HSE predicts that a neutral indium-on-yttrium antisite in Y₃AgIn₅ [P31m, trigonal] (27-atom supercell, referenced to the pure elements) (remark: doubtful: it includes the strain energy of another functional's geometry) has a formation enthalpy of 2.1 eV.
GGA-PBEsol predicts that a neutral magnesium-on-strontium antisite in SrMgAgAl₂ [Imm2, orthorhombic] (supercell size: 25 atoms) has a DOS within ~0.4 eV of EF of 0.473 states/eV per atom.
GGA-PBEsol gives Hf₄MnRh₃(110) surface [P4/mmm, tetragonal] (11.4 Å thick) a WF of 4.3 eV.
HSE gives the (100) surface plane of Ni₃Al (trinickel aluminide) [Pmmn, orthorhombic] (6.1 Å thick) a WF of 4.8 eV.